* α-quartz silicon dioxide, Sb-for-Si substitution, charge 0, spin 1/2, about C1 symmetry, nucleus: O with 1 Si at 1.61 Å and 1 Sb at 1.91 Å, 1.91 Å from the atom with the most spin: PBEsol on HSE06 geometries ¹⁷O isotropic hyperfine coupling constant -46.6 MHz, oxygen-17 anisotropic hyperfine constant b, defined by A∥ = a + 2b -4.21 MHz, ¹⁷O C_Q -6.45 MHz, local spin population from Voronoi analysis 0.027 electrons
* m-hafnium dioxide, pair made of an O interstitial and an O interstitial, charge +1, spin 1/2, about C1 symmetry, nucleus: O with 1 O at 1.37 Å and 3 Hf at 2.18 to 2.35 Å, 1.37 Å from the atom with the most spin: r²SCAN on HSE06 geometries (remark: in a test radical the isotropic part was over 25% off the all-electron value) ¹⁷O isotropic hyperfine coupling constant -22.0 MHz, oxygen-17 anisotropic hyperfine constant b, defined by A∥ = a + 2b -26.3 MHz
* InGaZnO4 (indium gallium zinc oxide) (P2/m, No. 10), pair made of a N-for-O substitution and an In monovacancy, Ga and Zn ordered in rows, charge 0, spin 1, on the In site with 6 O at a mean 2.19 Å and the O site with 1 Ga and 3 In at a mean 2.15 Å, about C1 symmetry, nucleus: O with 1 Zn at 2.02 Å and 3 In at 2.13 to 2.17 Å, 2.97 Å from the atom with the most spin: DD-PBE0 on HSE06 geometries ¹⁷O isotropic hyperfine coupling constant -7.79 MHz, oxygen-17 anisotropic hyperfine constant b, defined by A∥ = a + 2b -1.82 MHz, ¹⁷O C_Q 0.81 MHz, local spin population from Voronoi analysis 0.031 electrons
* α-aluminium oxide, Fe-for-Al substitution, charge +2, spin 3/2, about C3 symmetry, nucleus: O with 1 Fe at 1.80 Å and 3 Al at 1.93 to 2.13 Å, 1.8 Å from the atom with the most spin, mean of 3 alike: DD-PBE0 on HSE06 geometries ¹⁷O isotropic hyperfine coupling constant -7.34 MHz, oxygen-17 anisotropic hyperfine constant b, defined by A∥ = a + 2b 7.21 MHz, ¹⁷O C_Q -6.51 MHz, local spin population from Voronoi analysis 0.043 electrons